Simulation summary

* GaBr2I (P63/mmc): DFT-LDA (remark: doubtful: it relaxed to a cell whose proportions differ from the given one's by over 8%) lowest ω_opt(Γ) (< 0 if imaginary) -25.57 cm-1
* Cs3KH4O4 (P1): DFT (PBEsol) (remark: doubtful: it relaxed to a cell whose proportions differ from the given one's by over 8%) static k value 12.1